Within PBEsol, NbCrSi in No. 156 is found to have an in-plane ρλ product of 10.25 10⁻¹⁶ Ω m² and an out-of-plane (c-axis) ρλ product of 8.121 10⁻¹⁶ Ω m².
Within WC, Li2Pt in No. 191 is found to have an in-plane ρλ product of 25.46 10⁻¹⁶ Ω m² and an out-of-plane (c-axis) ρλ product of 6.683 10⁻¹⁶ Ω m².
Within PBEsol, hcp scandium is found to have an in-plane ρλ product of 13.58 10⁻¹⁶ Ω m² and an out-of-plane (c-axis) ρλ product of 5.103 10⁻¹⁶ Ω m².
1T-titanium ditelluride in No. 164 (at 1 GPa) was studied in PBE+D3(BJ), where its in-plane ρλ product equals 15.24 10⁻¹⁶ Ω m² and its out-of-plane (c-axis) ρλ product equals 44.52 10⁻¹⁶ Ω m².
TiMoN in No. 160 was studied in PBE, where its in-plane ρλ product equals 11.60 10⁻¹⁶ Ω m² and its out-of-plane (c-axis) ρλ product equals 11.27 10⁻¹⁶ Ω m².
TiMoC in No. 160 was studied in PBE, where its in-plane ρλ product equals 14.76 10⁻¹⁶ Ω m² and its out-of-plane (c-axis) ρλ product equals 12.01 10⁻¹⁶ Ω m².
Within PBEsol, sudburyite (palladium antimonide) (at 1 GPa) is found to have an in-plane ρλ product of 10.21 10⁻¹⁶ Ω m² and an out-of-plane (c-axis) ρλ product of 10.31 10⁻¹⁶ Ω m².
1T-nickel ditelluride was studied in PBEsol, where its in-plane ρλ product equals 12.55 10⁻¹⁶ Ω m² and its out-of-plane (c-axis) ρλ product equals 12.58 10⁻¹⁶ Ω m².